Compound  Symmetry  Method  Remark  net magnetization [μB/atom]
Ca₄P₂HI  R3̄m, rhombohedral  DFT-r2SCAN  -  0.0
NdAuSb  P63/mmc  DFT-r2SCAN  4f moments left out  0.0
TaFeRu2  Fm-3m  DFT-r2SCAN  -  1.2
Hf₂B₂Bi  P6̄m2, hexagonal  rev-vdW-DF2  -  0.0
Li₂CoO₃  Cmc2₁, orthorhombic  r2SCAN+U  -  0.0
Zr₂Nb₅Zn  P4mm, tetragonal  DFT-r2SCAN  -  0.0
ScCl₃  R3̄, rhombohedral  r2SCAN+D4  -  0.0
BaCuSb2  P4/nmm  r2SCAN+rVV10  -  0.0
NaMgPO₄  I4̄, tetragonal  r2SCAN+rVV10  -  0.0
KBa₄Ta₃S₁₂  P1, triclinic  r2SCAN+rVV10  -  0.0
RbK₃Nb₃SbO₁₂  Cm, monoclinic  PBE0  -  0.0
ordered Cs₀.₂Li₀.₈Cl  Cmmm, orthorhombic  DFT-r2SCAN  -  0.0
Ti2TcIn  P4/mmm  DFT-r2SCAN  -  0.0
BaC₄O₄  I4̄m2, tetragonal  DFT-r2SCAN  -  0.0
RbAsCl₆  R3̄, rhombohedral  rev-vdW-DF2  -  0.0
rock-salt NbC  -  DFT-PBEsol  -  0.0
MgRu2Sb  Fm-3m  DFT-r2SCAN  -  0.0
InOCl  Pmmn, orthorhombic  rev-vdW-DF2  -  0.0
Nb3Te2  I4/mmm  vdW-DF-cx  -  0.0
Ca₂YAs₂  R3̄m, rhombohedral  DFT-r2SCAN  -  0.0
BaOs₄Sb₁₂ skutterudite  -  DFT-r2SCAN  -  0.0
ScMoO4  P-1  r2SCAN+rVV10  -  0.0
CuGa4As3S2  I-4m2  DFT-HSE06  -  0.0
CaMg₂Pt  Pnma, orthorhombic  DFT-PBEsol  -  0.0